First-principles data

Task: estimate the r2SCAN+U result for Sr2CoGeO6 [I4/mmm] (remark: the magnetic order is undecided).
Answer: net magnetization 0.30 μB per atom

Task: estimate the r2SCAN+rVV10 result for RbLiSc2O4 [P63/mmc].
Answer: net magnetization 0.00 μB per atom

Task: estimate the r²SCAN result for Hf4TaGe3 [I4/mcm].
Answer: mass per unit volume 12.61 g/cm3, decomposition energy (negative if stable) 46 meV per atom, energy of cohesion 6.30 eV per atom and electronic DOS g(E_F) 0.54 per eV per atom

Task: estimate the r2SCAN+rVV10 result for AgCd2InS4 [Pmn21].
Answer: cell volume per atom 24.7 A^3/atom